Calculated properties

formula; space group; case; functional; remark; maximum local spin moment [Bohr magnetons]
2H-vanadium(IV) selenide; P6_3/mmc, No. 194; two-dimensional crystal, 1-layer; HLE17; -; 1.770
3R-GaSe; -; Re substituting for Se (site 2 of 2), 1 in 14; BEEF-vdW; doubtful: differences from other cells or methods may come from unequal k-meshes, smearings or other settings; 2.386